## zinc blende SnSi
DFT-PBEsol results
bulk modulus: 62 GPa

## BaFeNiAl9 [P-6m2]
PET-OMat-S (machine-learned potential) results
bulk modulus: 80 GPa

## LaSi2TaO8 [I-4m2]
SevenNet-0 (machine-learned potential) results
bulk modulus: 182 GPa

## Ag2Al5 [R-3m]
PET-MAD-S 1.6 (machine-learned potential) results
bulk modulus: 88 GPa

## MgCdO2 [P4/mmm]
PBE+D3(BJ) results
bulk modulus: 136 GPa

## TiNb2TaAl8 [Cm]
PET-OMAD-S (machine-learned potential) results
bulk modulus: 124 GPa

## LiAgTaNbO6 [R3]
DFT-PBEsol results
bulk modulus: 120 GPa

## Ga3Al2P3As2 [Cm]
PET-MAD-S 1.6 (machine-learned potential) results
bulk modulus: 73 GPa